First-principles data

The initial uptake of dicarbonyl(cyclopentadienyl)(ethyl)ruthenium with no inhibitor on clean Pt(111) vs. amorphous SiO₂ with 4.1 OH/nm² (precursor pressure of 10 Pa) was studied in transition-state theory on rev-vdW-DF2//r2SCAN+rVV10 (no better than guessing on published processes) (remark: this method missed its lab check on sticking probabilities; first steps on ideal surfaces, not a film's selectivity; one patch of a glass that a learned potential made; the slab has a lower form; this approach missed its lab check on selectivity; uptake on Pt(111) may be too high; uptake on SiO2 is rough), where its log10 of the relative uptake rate on Pt(111) versus SiO₂ at 150 °C equals 6.7, its log10 of the relative uptake rate on Pt(111) versus SiO₂ at 250 °C equals 6.4 and its log10 of the relative uptake rate on Pt(111) versus SiO₂ at 350 °C equals 6.2.